With ωB97M-V//r2SCAN+rVV10, we obtain for the reaction Si3H8(g) + H* → Si2H5* + SiH4(g) (exchange with a surface group; the molecule's Si atom gives one of its own H atoms to the leaving group, and takes the surface's) at a surface Si atom at a step's edge on H-covered Si(001)-2×1 with unrebonded SB steps (4.73 nm² cell) (remark: not checked against measurements) an adsorption energy before reaction (negative if bound) of -0.49 eV, a reaction energy (from the separated reactants to the separated products) of -0.31 eV, a reaction energy (from the separated reactants to the adsorbed products, before desorption) of -0.55 eV and a desorption energy of the gaseous product of 0.24 eV.